Hf2MnIr (space group Fm-3m); DFT-r2SCAN; E_form -0.61 eV per atom
ilmenite-type ZnTiO3, start: r²SCAN; G0W0@r²SCAN; minimum direct G0W0 band gap (r2SCAN starting point) 5.08 eV; smallest vertical gap minus band gap by single-shot GW on r2SCAN orbitals 0.02 eV; vs observed: band gap 3.1 eV
SrSnO2 (space group Pmmn); HSE06+D3; volume 19.9 Å³ per atom
Hf3GeN (space group Pm), no spin; DFT-r2SCAN; calculated energy band gap 0.00 eV
rhombohedral double perovskite Ba2BiTaO6(10-11) slab; r²SCAN+rVV10; surface energy γ 0.87 J m⁻²
TiFe5(3 1 1) slab (space group F-43m); DFT-r2SCAN; surface energy γ 2.49 J m⁻²
pyrite-type PtBi2 (space group Pa-3); HSE06 with spin-orbit coupling; Eg(HSE06) − Eg(HSE06+SOC) 0.00 eV
Ca10AlTi8NbSi10O50 (space group P-1); DFT-r2SCAN; net magnetization 0.00 μB per atom
Mn2Zn5Ga (space group Pbam); DFT-r2SCAN; shear elastic modulus 59 GPa; modulus of elasticity 145 GPa
SrZr(BO3)2 (space group R-3); r²SCAN0; E_form -3.23 eV per atom
Ag8Hg3MnGe4O16 (space group Imm2); DFT-r2SCAN; shear elastic modulus 12 GPa; modulus of elasticity 35 GPa
Sc6Te5S (space group C2/m); DFT-r2SCAN; density ρ 5.34 g/cm^3; decomposition energy (negative if stable) 25 meV atom⁻¹; crystal binding energy relative to isolated atoms 4.66 eV per atom